Calculated properties

MgZnO2 (Pmc21) with Ce on 3.12% of the Mg sites (6.6×10²⁰ cm⁻³), ordered alloy, periodic array of neutral dopants, at the undoped r2SCAN lattice, no spin-orbit coupling | LAK on r2SCAN geometries (remark: not checked against measurements) | change in energy with doping of the lowest level split from the top of the valence band, for majority spin -0.038 eV | spectral weight of the lowest level of the split valence band edge (majority spin) 31 % | doping-induced valence-band-edge shift ΔE_v for the second-lowest split component (majority spin) 0.006 eV | spectral weight of the next-to-lowest majority-spin level formed by the splitting of the top of the valence band 58 %
4H-SiC(0001), with one OH on each top Si atom, band of the Si-O stretch of OH bonded to Hf and Si (2 modes per cell) at the reacting site after the step O-H* + HfCl4 → O-HfCl3* + HCl, 1.0 nm² cell | rev-vdW-DF2 (remark: an idealized termination; the product may have lower forms) | average length of the bonds undergoing the stretching vibration 1.712 Å
pre-reactive complex for the oxidative addition reaction PtCl2(CO) + Cl2 → PtCl4(CO) in the gas phase, singlet spin state | ωB97X-D3(BJ) | Cl···Cl separation for the bond broken by the reaction 1.98 Å | Mayer index for the Cl–Cl bond that undergoes scission 1.08 | platinum–chlorine distance of the shorter bond formed during the reaction 2.40 Å | bond order from Mayer analysis of the shorter Pt–Cl bond formed on going from reactants to products 0.40 | Pt–Cl distance for the longer bond formed in the reaction 3.65 Å | Pt–Cl bond order (Mayer) for the longer of the bonds formed in the reaction 0.00
product complex of the gas-phase protolysis Ru(Me-amd)2(CO)2 + HCOOH → Ru(Me-amd)(HCOO)(CO)2 + HMe-amd, singlet; HMe-amd: N,N'-dimethylacetamidine, Me-amd: N,N'-dimethylacetamidinate | ωB97X-D3(BJ) | H–N distance (bond formed in the reaction) 1.02 Å | H-N Mayer bond order (bond formed by the reaction) 0.90
pristine Ni(111), C atom (in C2H5; bonded to 3 H and C) of the adsorbed product of the step ZnEt2 → ZnEt* + Et*, areal coverage of 1.20 per square nanometer | r2SCAN ΔSCF on r2SCAN+rVV10 geometries (remark: its lab check passed, but had no case like this; the product may have lower forms) | C 1s core-level binding energy relative to E_F (calibrated against one experimental peak) 284.37 eV
amorphous indium gallium zinc oxide with an atomic ratio of In:Ga:Zn = 5:1:3, O atom (bonded to 3 In; 2.96 Å from the defect) at interstitial H (charge -1; as H on metal; nearest metals In at 1.8 Å, In at 1.9 Å, Zn at 2.8 Å, Ga at 2.9 Å and Zn at 3.2 Å) | HSE06 on r2SCAN geometries (remark: such values missed their lab check; a learned potential made the glass; usually not the lowest form at this charge; the sign means little, as η is near 1) | C_Q(¹⁷O) 5.34 MHz
gaseous SnH3(vinyl), name: trihydrido(vinyl)tin | binary-encounter-Bethe (BEB) theory on G0W0 levels//ωB97X-D3(BJ) (remark: not checked against measurements) | electron-impact ionisation rate coefficient for Maxwellian electrons at kT = 2 eV 2.9e-16 m³/s | electron-impact ionisation rate coefficient for Maxwellian electrons at kT = 3 eV 2.5e-15 m³/s | electron-impact ionisation rate coefficient for Maxwellian electrons at kT = 5 eV 1.6e-14 m³/s | electron-impact ionisation rate coefficient for Maxwellian electrons at kT = 10 eV 8.2e-14 m³/s
reaction MoHCp(CO)3* → MoHCp(CO)2* + CO* on Mo(110) precovered with 1.7 (Cp) per nm², slab cell with a surface area of 1.75 nm² | rev-vdW-DF2 (remark: this method missed its lab check on clean surfaces' barriers; an earlier saddle may be higher; the clean surface's value is doubtful) | ΔE_a,app (covered − clean), with gas-phase reference states -0.07 eV
aqueous oxidation of the Ge-Ge bond of Ge(OGeH3)(GeH3)2-GeH3 (a cluster model of germanium under its native oxide) by peracetic acid, 3 extra explicit H2O, [etchant] = 1 M, multistep oxidation pathway | ωB97M-V/C-PCM//B3LYP-D4 (remark: this method missed its lab check; probably too high, as this functional overestimates saddles with a long O-O bond) | Gibbs energy at 25 °C of the second activated complex (formation of Ge–O, scission of Ge–Ge and O–O, transfer of hydrogen) taking the separated reactants as zero 117.6 kJ/mol
a-SiO2 (4.1 OH/nm²), reaction O-H* + O-P(NMe2)2* → (O)2P(NMe2)* + HNMe2 (later ligand exchange; following O-H* + P(NMe2)3 → O-P(NMe2)2* + HNMe2; the grafted P is bonded to one O of the surface), A_cell = 1.45 nm² | r2SCAN+rVV10 (remark: one patch of a glass that a learned potential made) | TS bond length of the new H-N bond 1.02 Å | TS bond length of the new P-O bond 2.03 Å | saddle-point distance R(O···H) of the bond broken in the reaction 2.32 Å | saddle-point distance R(P···N) of the bond broken in the reaction 2.72 Å
zinc-blende GaP (space group F-43m), P on Ga's site, charge +1, spin 1/2, about C3v symmetry, nucleus: Ga with 4 P at 2.35 to 2.43 Å, 4.57 Å from the atom with the most spin, mean of 6 alike | DD-PBE0 on HSE06 geometries | ∫(ρ↑ − ρ↓) dV over the atom's Voronoi cell 0.001 electrons
aqueous Si-N scission of Si(NHSiH3)(NH2)2-NH2 (SiN cluster model) by 2 HF, 3 additional explicit water molecules, 1 M preassociated etchant, associative pathway | B3LYP-D4/C-PCM (remark: this method missed its lab check; ωB97M-V's Si-N barriers are far below those from measured etch rates) | Gibbs free energy at 25 °C of the upper point relative to the lower point (points taken from the ωB97M-V barrier) 48.4 kJ/mol
RuO2 (space group P42/mnm), rutile-type structure, in shear on (001) along [010], other stresses relaxed | r²SCAN | stored elastic energy under 21% shear deformation 180.6 meV per atom | stored elastic energy under 24.5% shear deformation 244.9 meV per atom | stored elastic energy under 28% shear deformation 316.8 meV per atom | stored elastic energy under 31.5% shear deformation 397.5 meV per atom | stored elastic energy under 33.7% shear deformation 451.0 meV per atom | stored elastic energy under 35% shear deformation 487.6 meV per atom
the reaction Ir(CH2CHCHCH2)(Cp)* → Ir(CH2CHCHCH2)* + (Cp)* on Ir(211) precovered with 7.7 O per nm², 1.82 nm² cell | r2SCAN+rVV10//rev-vdW-DF2 (remark: the same calculation in rev-vdW-DF2 missed its lab check on clean surfaces' barriers; the barrier may be too high, as the path starts above the reactants' lowest state; the clean surface was searched harder than the layer; DFT didn't follow the whole path; the clean surface's value is doubtful) | ΔE_a,app (covered − clean), with gas-phase reference states 3.70 eV
a single Os adatom on monolayer 1T-PtSe2 | r2SCAN+rVV10 (remark: this method missed its lab check on metal adatoms; the adatom is metastable, as it's lower once it enters or rearranges the surface; functionals disagree on its spin) | atomic adsorption energy with respect to the isolated atom (negative means binding) -3.363 eV
the reaction Hf(NH3)Cl2* → Hf(NH3)Cl* + Cl* on Hf/N-terminated HfN(100) | r2SCAN+rVV10//rev-vdW-DF2 (remark: the same calculation in rev-vdW-DF2 missed its lab check) | activation energy from the adsorbed reactant 0.95 eV
the reaction Ru(CH2CHCHCH2)(PhEt)* + O* → Ru(PhEt)* + CH2CHCHCH2O* on Ru(0001) precovered with 7.5 O per nm², 1.59 nm² cell, PhEt: ethylbenzene | rev-vdW-DF2 (remark: this method missed its lab check on clean surfaces' barriers; the barrier may be far too high, as the path may not begin at the reactant's lowest pose; the clean surface was searched harder than the layer; only an estimate, as no saddle converged; the clean surface's cell may differ in width; the clean surface's value is doubtful; it binds differently on the clean surface) | ΔE_a,app (covered − clean), with gas-phase reference states 1.79 eV
bare Al(111), C atom (in C11H10Co2O5; bonded to H, C and 2 Co) of the adsorbed product of the step CCTBA → CO* + C11H10Co2O5* (CCTBA dissociates at its Co-C bond), coverage 0.91 per nm² | r2SCAN+rVV10 (remark: the product may have lower forms) | C–H bond length 1.08 Å | bond length d(C-C) 1.33 Å | minimum C–Co bond length 1.93 Å | longest C–Co bond length 1.99 Å | height relative to the topmost heavy atom of the surface before adsorption 4.3 Å
8-cation-layer (11-20) free-standing slab of La2O3 in the hexagonal P-3m1 phase, indexed in a 3.9 × 3.9 × 6.1 Å basis, double-sided HF adsorption, 2 per side per 41 Å² cell | LDA on r2SCAN+rVV10 geometries (remark: not checked against measurements) | surface energy (mean of both faces, relative to the crystal and free HF at 0 K) -0.77 J/m2 | relative energy with respect to bulk hexagonal P-3m1 and gas-phase HF at 0 K -249.1 meV per cation | [E(slab + n HF) − E(bare slab) − n E(HF)]/n -2.571 eV
HfO2 (space group Pca21), Si on Hf's site next to Y on Hf's site, charge 0, spin 1/2, about C1 symmetry, nucleus: O with 1 Si at 1.71 Å and 3 Hf at 2.28 to 2.72 Å, 2.53 Å from the atom with the most spin | PBEsol on HSE06 geometries (remark: a lower, rearranged state exists; the electron may be partly the host's own) | isotropic part of the ¹⁷O hyperfine tensor -4.86 MHz | anisotropic part b of the ¹⁷O hyperfine interaction (A∥ = a_iso + 2b) -6.51 MHz | nuclear quadrupole coupling constant of ¹⁷O -4.03 MHz | ∫(ρ↑ − ρ↓) dV over the atom's Voronoi cell 0.038 electrons
W-for-Ru substitution at the CSL interface of RuAl(110) and 3C-SiC(111) (Si-terminated), one solute per 1.64 nm² of interface, lattice-matched at 13:20 surface cells with a 16.1° twist, mismatch strain of 0.8% and -1.3% taken up by SiC | r²SCAN (remark: not checked against measurements; an idealized interface, with no sites tried inside the SiC; the host has moments that may be an artifact; includes a transfer of charge that parted faces wouldn't have) | E_seg at the SiC fracture surface vs. a bulk RuAl substitutional site (negative = bound) 1.87 eV
Al4Sb3As (space group P-43m, #215), Sr-on-Al substitution, alloy with ordered site occupancies | HSE06 (remark: spin-orbit coupling matters here, and is left out; not checked against measurements) | acceptor level (0/−1) above E_v 0.42 eV | acceptor level (0/−1) below E_c 1.01 eV
thermal ALD of W on W(110) from WH2Cp2, then O2, then H2, doses: 10 Pa for 2 s then 100 Pa for 10 s then 100 Pa for 10 s, with 5 s purges | a mean-field microkinetic model on RPBE//rev-vdW-DF2 (worse than guessing on published processes) (remark: this model missed its lab check; the precursor already loosens a ligand as it lands; the model has no sink for the precursor's carbon, so any that stays limits growth; no sign that the precursor is stable; saturation is unsure, as dense layers rebuild the surface) | maximum deposition temperature within the ALD window, scanned from 50 to 400 °C 400 °C
antipolar orthorhombic Pbca Hf0.5Zr0.5O2 with a calcium cation fraction of 6.25% and a compensating oxygen-vacancy concentration of 3.12% of O sites, Hf15Zr15Ca2O62 SQS supercell, one configuration, matched to the polar phase's (001) plane at -2% biaxial strain, own lowest-energy orientation | LDA (remark: not checked against measurements) | relative energy with respect to the ferroelectric Pca2_1 film -48.1 meV per formula unit